Simulation summary

* BaMnSnSb (space group #63): LDA magnetic moment 0.9 μB per atom
* KAgF2 (space group R-3m): LDA (remark: doubtful: it relaxed to a cell whose proportions differ from the given one's by over 8%) enthalpy of formation -1.9 eV per atom
* CsPd2H (space group #227): LDA volume 17 Å3/atom
* cadmium hafnate (space group #148), +1.6% (10-10) biaxial strain: PBEsol lowest zone-center optical phonon frequency (negative if imaginary) 96.75 cm⁻¹
* Co3Pt6NiPd2 (space group P-1): r2SCAN DOS near E_F (about ±0.4 eV) 0.712 states/eV per atom, spin polarization P close to the Fermi level -38.94 %, maximum zone-centre vibrational frequency of the computational cell 235.7 cm⁻¹, largest on-site spin moment 2.219 μ_B
* RbInBr3 (space group Imm2): PBEsol theoretical electronic band gap 2.6 eV
* Sn2Si7C (space group #160), -0.75% (0001) biaxial strain: OFR2 DOS near E_F (about ±0.2 eV) 0.108 states/eV per atom
* Pt5Pd3 (space group R-3m): PET-MAD-S 1.6 (machine-learned potential) lowest zone-center optical phonon frequency (negative if imaginary) 92.81 cm⁻¹
* NaZnSH (space group #166): rev-vdW-DF2 volume 17 Å3/atom
* WSeCl4 (space group #2), fixed WSCl4 cell: r2SCAN+D3(BJ) lowest zone-center optical phonon frequency (negative if imaginary) 42.26 cm⁻¹
* ScNbMoGa (space group #99): PET-OMat-S (machine-learned potential) enthalpy of formation -0.3 eV per atom
* NaLiTa2S4 (space group #164): mBEEF volume 16 Å3/atom
* Ru3Mo3Al2 (space group R32): r2SCAN enthalpy of formation -0.2 eV per atom
* K2CaIBr3 (space group #8), [010] axis strained uniaxially by +2%: r2SCAN unit-cell edge length a 13.71 Å, unit-cell edge length b 4.433 Å, unit-cell edge length c 9.318 Å, theoretical density 3.246 g/cm^3, mean nearest-neighbour (NN) spacing 3.060 Å, minimum distance from I to its nearest neighbors 3.106 Å
* RbZnInBr6 (space group P312): HSE06 enthalpy of formation -1.2 eV per atom
* ZrRuSe (space group F-43m): r2SCAN theoretical density 8.020 g/cm^3, mean nearest-neighbour (NN) spacing 2.632 Å, unit-cell edge length a 6.079 Å, average Se-site bond length (4 nearest neighbors) 2.632 Å
* KSePTe (space group Cc): r2SCAN ⟨ε_∞⟩ 5.015, zero-frequency electronic refractive index (directional average) 2.239
* K3NaN4F2 (space group #8): PBEsol (remark: without LO-TO splitting) highest phonon wavenumber at q = 0 (without LO–TO splitting) 1900 cm⁻¹
* ordered In0.25Al0.75N (space group #6): PBEsol (remark: without LO-TO splitting) highest phonon wavenumber at q = 0 (without LO–TO splitting) 770 cm⁻¹
* YNbS4 (space group #15): MACE-MPA-0 (machine-learned potential) lowest zone-center optical phonon frequency (negative if imaginary) 57.33 cm⁻¹
* LaAu2Sn2 (space group #139): MS2 DOS near E_F (about ±0.2 eV) 0.325 states/eV per atom
* LuFClI (space group R3m), on the lattice of LaFClI: r2SCAN+D3(BJ) theoretical min. direct gap 3.811 eV
* RbCdYBr3Cl3 (space group #1): PBEsol effective mass of electrons 0.61 mₑ
* BaRhZn2 (space group R-3m): HSE06 B_0 55 GPa